{"compound": "PtAu", "space_group": "P4/mmm", "method": "WC", "remark": "doubtful: the cell and its end members may not have kept one structure", "energy of mixing from Pt and Au in the Fm-3m structure [meV/atom]": 92.20}